First-principles data

With PET-OMAD-S (machine-learned potential), we obtain for the niobium indium tin carbide Nb4InSnC2 in P-6m2 a lowest zone-center optical phonon frequency (negative if imaginary) of 68.88 1/cm.

Calculations on the titanium iridium silicide Ti2IrSi2 in P4/mbm with DFT-HSE06 yield a lowest zone-center optical phonon frequency (negative if imaginary) of 91.71 1/cm.

With DFT-PBEsol, we obtain for MgZnSSe in Pm (-1.6% equibiaxial strain in (001)) a lowest zone-center optical phonon frequency (negative if imaginary) of 52.89 1/cm, a direction-averaged optical dielectric constant of 5.501 and a direction-averaged n(0) of 2.345.

Calculations on InAl4P4As in Imm2 with GFN1-xTB (tight binding) yield a lowest zone-center optical phonon frequency (negative if imaginary) of 38.40 1/cm.